{"formula": "TiFe2Ni9", "sg": "P4/mmm", "xc": "r2SCAN", "shear elastic modulus [GPa]": 105, "Young's modulus [GPa]": 270, "Poisson ratio (ν)": 0.29, "density [g/cm^3]": 8.62, "bulk modulus B [GPa]": 212, "elastic anisotropy (universal index)": 0.71}
{"formula": "monoclinic Ba2(ClO2)4·7H2O", "sg": "No. 15", "xc": "r2SCAN+rVV10", "shear elastic modulus [GPa]": 15.5, "Young's modulus [GPa]": 40.0, "Poisson ratio (ν)": 0.29, "density [g/cm^3]": 2.92, "bulk modulus B [GPa]": 31.4, "elastic anisotropy (universal index)": 0.10}
{"formula": "hexagonal SnPtTm", "sg": "No. 189", "xc": "r2SCAN", "shear elastic modulus [GPa]": 61.7, "Young's modulus [GPa]": 159, "Poisson ratio (ν)": 0.29, "density [g/cm^3]": 12.7, "bulk modulus B [GPa]": 125, "elastic anisotropy (universal index)": 0.17}
{"formula": "rhombohedral AgCuPtPd", "sg": "No. 160", "xc": "r2SCAN", "shear elastic modulus [GPa]": 58.1, "Young's modulus [GPa]": 157, "Poisson ratio (ν)": 0.35, "density [g/cm^3]": 13.3, "bulk modulus B [GPa]": 175, "elastic anisotropy (universal index)": 0.66}